DFT results

HSE06-D3(BJ)//r2SCAN+rVV10 with a ωB97M-V cluster correction gives the etch step (*Si)2(*SiH)Si(NH2) + H2O(g) + H2O(g) → (*Si)(*SiH)Si(NH2)(OH) + *SiH + H2O(g) (H2O breaking the Si-Si back bond, with a second H2O as the proton's relay) on Si(100)-(2×1), with one NH2 and one H on each dimer, and every NH2 on the same side of the row (1.18 nm² cell) (remark: r2SCAN+rVV10 missed its lab check on barriers) an activation barrier relative to the adsorbed reactants of 2.01 eV, a saddle-point energy relative to the separated-reactant asymptote of 0.94 eV and a reverse activation barrier with respect to the adsorbed final state of 1.82 eV. rev-vdW-DF2//r2SCAN+rVV10 gives the reaction C4H10O3P* → C4H9* + HO3P* at a full inhibitor layer of butylphosphonic acid (bound by BuPO3H2 → PC4H10O3* + ½ H2; 5.4 per nm²) on bare Cu(111) (1.48 nm² cell) (remark: r2SCAN+rVV10 missed its lab check on layers' densities and losses; a higher saddle may lie on the way; a surface atom is also pulled from its site; other bonds change too) a kinetic barrier of 2.76 eV. rev-vdW-DF2//r2SCAN+rVV10 gives the reaction O-H* + HfCl4 → O-HfCl3* + HCl (first ligand exchange) on α-cristobalite SiO2(101) with 2.4 OSiMe3 and 2.4 OH per nm² (1.63 nm² cell) (remark: r2SCAN+rVV10 missed its lab check on barriers) an activation barrier relative to the adsorbed state of 0.62 eV, a ΔE_TS with reactants at infinite separation as reference of -0.11 eV, an E_b,rev referenced to the adsorbed products of 0.27 eV and a max(E_j − E_i) over all states i and later states j of the reaction path, including the desorbed state of 0.71 eV. r2SCAN+rVV10 gives the reaction Ga(C2H5)3(g) → Ga(C2H5)2* + C2H5* (dissociative adsorption; Ga(C2H5)2 goes to the N rest atom and C2H5 to the Al adatom) at an adatom and the nearest rest atom (bare Al and bare N) on clean AlN(000-1)-2×2 with Al adatoms (1.00 nm² cell) (remark: this method missed its lab check on barriers) an activation barrier relative to the adsorbed state of 0.06 eV, a ΔE_TS with reactants at infinite separation as reference of -2.96 eV and a reverse barrier height E_b,rev of 0.97 eV. optB88-vdW//r2SCAN+rVV10 predicts that the reaction Hf(MeCp)2Me(OMe) → Hf(MeCp)2(OMe)* + Me* (Hf(MeCp)2Me(OMe) = methoxo(methyl)bis(methylcyclopentadienyl)hafnium) on amorphous Al2O3 with 7.2×10¹⁴ OH/cm² (2.22 nm² cell) (remark: r2SCAN+rVV10 missed its lab check on barriers; includes a rearrangement of the surface; one patch of a glass that a learned potential made; the slab has a lower form) has an activation energy from the adsorbed state of 1.19 eV. r2SCAN+rVV10 predicts that the reaction CH3* + H* → CH4(g) (recombinative desorption) at two neighbouring top atoms (Ge-CH3 and Ge-H) on otherwise H-terminated Si(111) (1.15 nm² cell) (remark: this method missed its lab check on barriers; a state with two lone dangling bonds may have a lower, spin-polarized form) has an activation energy barrier (E_a) of 2.58 eV and an E_b,rev referenced to the adsorbed products of 1.26 eV. rev-vdW-DF2//r2SCAN+rVV10 gives the reaction OH* → O* + H* (decomposition of an adsorbed fragment; the group's H moves to a surface N atom that is three or more bonds from its site, and its O atom bonds to a surface Ga atom that is two bonds from its site) at two bonded surface atoms (Ga-OH and N-H) on otherwise bare GaN(10-10) (1.32 nm² cell) (remark: r2SCAN+rVV10 missed its lab check on barriers) an activation energy barrier (E_a) of 1.29 eV and a reverse barrier height E_b,rev of 0.58 eV. RPBE//r2SCAN+rVV10 predicts that the etch step *PtBr + *Br → PtBr2(g) (the Pt is an adatom, and takes Br from the terrace) on Pt(111) with 3.7 Br/nm² on the terrace (1.07 nm² cell) (remark: not checked against measurements; its electronic state is in doubt; other bonds change too; the saddle may be that of another motion) has a forward activation energy of 0.15 eV and a reverse barrier height referenced to the adsorbed products of 0.55 eV. r2SCAN+rVV10 predicts that the etch step *ReBr + *Br → ReBr2(g) (the Re is an adatom, and takes Br from the terrace) on Re(0001) with 3.8 Br per nm² on its terrace (1.05 nm² cell) (remark: not checked against measurements; a higher saddle may lie on the way) has a forward activation energy of 0.46 eV and a reverse barrier height referenced to the adsorbed products of 0.04 eV. optB88-vdW//r2SCAN+rVV10 predicts that the reaction Hf(NEtMe)4 → C12H31HfN4* + H* (by C-H scission, on the surface's metal atoms; Hf(NEtMe)4 = tetrakis(ethylmethylamido)hafnium) on Ru(0001) + (2×2)-O_hcp at θ = 1/4 (1.01 nm² cell) (remark: r2SCAN+rVV10 missed its lab check on barriers; crowded by its periodic images) has an activation energy from the adsorbed state of 0.44 eV and a ΔE‡ relative to the separated reactants of -2.41 eV. HSE06-D3(BJ)//r2SCAN+rVV10 predicts that the reaction SiCl3CH3(g) → SiCl2CH3* + Cl* (dissociative adsorption) at two neighbouring atoms of a step's edge (bare C and bare C) on otherwise H-covered 4H-SiC(0001) with bilayer steps (2.62 nm² cell) (remark: r2SCAN+rVV10 missed its lab check on barriers; a spin crossing wasn't calculated; the saddle may be that of another motion) has an activation barrier relative to the adsorbed state of 1.24 eV, a ΔE_TS with reactants at infinite separation as reference of 0.67 eV, a reverse barrier height E_b,rev of 2.22 eV and an overall energy barrier (largest rise from any state to a later one) of 1.27 eV. HSE06-D3(BJ)//r2SCAN+rVV10 predicts that the reaction O-H* + Hf(MeCp)2Me2 → O-Hf(MeCp)2Me* + CH4 (Hf(MeCp)2Me2 = dimethylbis(methylcyclopentadienyl)hafnium) on amorphous TiO2 with 4.1×10¹⁴ OH/cm² (1.46 nm² cell) (remark: r2SCAN+rVV10 missed its lab check on barriers; one patch of a glass that a learned potential made) has an activation energy from the adsorbed state of 0.39 eV and a ΔE‡ relative to the separated reactants of -1.13 eV. optB88-vdW//r2SCAN+rVV10 gives the reaction N-H* + SiMe2(NMe2)2 → N-SiMe2(NMe2)* + HNMe2 (SiMe2(NMe2)2 = bis(dimethylamino)dimethylsilane) on amorphous Si3N4 film surface with NH2 and NH site densities of 4.3 and 4.3 nm⁻², respectively (1.16 nm² cell) (remark: r2SCAN+rVV10 missed its lab check on barriers; its edge-sharing tetrahedra may be unusually reactive; one patch of a glass that a learned potential made; the slab has a lower form) an activation energy from the adsorbed state of 1.43 eV and a ΔE‡ relative to the separated reactants of 0.50 eV. ωB97M-V//r2SCAN+rVV10 predicts that the reaction O-MoF5* + H2O → O-MoF4(OH)* + HF (co-reactant's ligand exchange; following O-H* + MoF6 → O-MoF5* + HF; the grafted Mo is bonded to two O of the surface) on hydroxylated (-111) surface of monoclinic HfO2, bearing 2.3 terminal and 2.3 bridging OH groups per square nanometre (1.31 nm² cell) (remark: r2SCAN+rVV10 missed its lab check on barriers; a higher saddle may lie on the way; the barrier may be largely the molecule's release from another site; the reference surface relaxed to a lower form) has an activation barrier relative to the adsorbed state of 1.98 eV, a ΔE_TS with reactants at infinite separation as reference of 0.62 eV and an E_b,rev referenced to the adsorbed products of 0.97 eV. rev-vdW-DF2//r2SCAN+rVV10 predicts that the reaction SiMe3(NHSiMe3) → hmds* + H* (by N-H scission, with the H going to the surface's N; SiMe3(NHSiMe3) = hexamethyldisilazane) on clean TiN(100) (1.16 nm² cell) (remark: r2SCAN+rVV10 missed its lab check on barriers) has an activation energy from the adsorbed state of 0.93 eV and a ΔE‡ relative to the separated reactants of 0.16 eV. rev-vdW-DF2//r2SCAN+rVV10 gives the reaction SiCl4 → SiCl3* + Cl* on amorphous Si2N2O surface model with NH2, OH and NH groups at respective areal densities of 1.7, 3.4 and 3.4 nm⁻² (1.18 nm² cell) (remark: r2SCAN+rVV10 missed its lab check on barriers; its edge-sharing tetrahedra may be unusually reactive; one patch of a glass that a learned potential made; the slab has a lower form) an activation energy from the adsorbed state of 0.60 eV and a ΔE‡ relative to the separated reactants of 0.21 eV. optB88-vdW//r2SCAN+rVV10 gives the reaction C5H7O2* + H2O → Hacac + OH* at a full inhibitor layer of acetylacetone (enol) (bound by Hacac + OH* → C5H7O2* + H2O; 3.1 per nm²) on amorphous Ta2O5 with 4.7 OH per nm² (1.27 nm² cell) (remark: r2SCAN+rVV10 missed its lab check on layers' densities and losses; one patch of a glass that a learned potential made; the slab has a lower form; the top comes before the co-reactant splits) an activation energy from the adsorbed state of 0.49 eV and a ΔE‡ relative to the separated reactants of -0.06 eV. HSE06-D3(BJ)//r2SCAN+rVV10 predicts that the ligand transfer F* + SiCl2(CH3)2 → Cl* + SiFCl(CH3)2, which hands Cl to a top Mg atom (originally bonded to 5 F) on MgF2(110) (1.58 nm² cell) (remark: r2SCAN+rVV10 missed its lab check on barriers) has an activation barrier relative to the adsorbed state of 0.92 eV, a saddle-point energy relative to the separated reactants of -0.18 eV and a reverse barrier height referenced to the adsorbed products of 0.81 eV. RPBE//r2SCAN+rVV10 predicts that the reaction Cl* + H* → HCl(g) (recombinative desorption) at neighbouring atoms of two dimers in one row (Si-Cl and Si-H) on otherwise clean Si(001)-2×1, with one As atom in the nearest like top site that isn't bonded to the site (2.36 nm² cell) (remark: r2SCAN+rVV10 missed its lab check on barriers; a lower path may exist; no saddle was found) has an activation energy barrier (E_a) of 2.12 eV. rev-vdW-DF2//r2SCAN+rVV10 gives the reaction H2 → H* + H* (on the surface's metal atoms) on Mo(110), with half a layer of O in threefold hollows (2×1) (1.12 nm² cell) (remark: r2SCAN+rVV10 missed its lab check on barriers) an activation energy from the adsorbed state of 0.04 eV and a ΔE‡ relative to the separated reactants of 0.01 eV. HSE06-D3(BJ)//r2SCAN+rVV10 predicts that the reaction C4H9S* → C4H8 + S* + H* at a full inhibitor layer of butanethiol (bound by BuSH + OH* → C4H9S* + H2O; 3.0 per nm²) on hydroxylated m-ZrO2(-111) surface (4.5 bridging OH/nm²) (1.33 nm² cell) (remark: r2SCAN+rVV10 missed its lab check on layers' densities and losses) has a kinetic barrier of 2.40 eV, a ΔE_rxn to the adsorbed products of 1.71 eV, a reaction energy to the separated products of 2.41 eV and a ΔE_des (gaseous product) of 0.70 eV.